DFT results

PBEsol run on MgVSbO6 [No. 8] finished: average distance from V to its 5 nearest neighbors = 1.861 Å, average distance from Sb to its 5 nearest neighbors = 1.954 Å